According to PBEsol, a (001)-oriented surface of rutile vanadium dioxide (P4$_{2}$/mnm) (5.6 Å film) has an electronic density of states near the Fermi level (within about 0.2 eV) of 0.490 states/eV per atom, a spin polarisation of the electronic states near the Fermi level of 94.93 % and a maximum local spin moment of 1.087 μB.

At the r2SCAN level, a (010)-oriented surface of Al$_{2}$CuNi (Cm) (8.7 Å film) shows an electronic density of states near the Fermi level (within about 0.2 eV) of 0.386 states/eV per atom.

At the LDA level, a (010)-oriented surface of nickel diantimonide (NiSb$_{2}$) (Pnnm) (6.4 Å film) shows an electronic density of states near the Fermi level (within about 0.2 eV) of 0.899 states/eV per atom.

According to PBE, Ag$_{2}$As$_{2}$Ba (I4/mmm) has an electronic density of states near the Fermi level (within about 0.2 eV) of 0.380 states/eV per atom.